Calculated properties

5-layer stack of WSe2 in AbA CaC AbA CaC AcA stacking, stacking listed bottom to top, anions in uppercase by r²SCAN+rVV10 (remark: not checked against measurements) -> calculated band gap 1.24 eV
polar orthorhombic ZrO₂ whose cation sites are 6.25% Gd and 3.12% Ce, with 1.56% of the O sites vacant to compensate, zero stress, one Zr₂₉Gd₂CeO₆₃ special quasirandom structure (SQS) by HSE06 on r²SCAN+rVV10 geometries (remark: not checked against measurements; 4f levels left out) -> calculated band gap (counting any defect levels) 3.60 eV